First-principles data

According to optB88-vdW//r2SCAN+rVV10, the reaction EtSH → SEt* + H* (by S-H scission, opening one of the surface's Si-N bonds; EtSH = ethanethiol) on amorphous Si3N4 with 4.3 NH2 and 4.3 NH per nm² (1.16 nm² cell) (remark: r2SCAN+rVV10 missed its lab check on barriers; its edge-sharing tetrahedra may be unusually reactive; one patch of a glass that a learned potential made; the slab has a lower form) has an activation barrier (from the adsorbed state) of 0.76 eV and a transition-state energy (relative to the separated reactants) of 0.02 eV.